Computed values

When the K2CdSiTe4 (1 0 0) surface in I-42m (4.2-Å-thick slab) is calculated with r²SCAN, the electron affinity χ is 3.1 eV. We ran r²SCAN on V_{Fe}^{×} in BaLa2FeS5 in I4/mcm (36-atom supercell) and found that its net magnetic moment of the simulation cell (spin only) is 14 μB and its largest local magnetic moment (spin contribution) is 3.595 μB.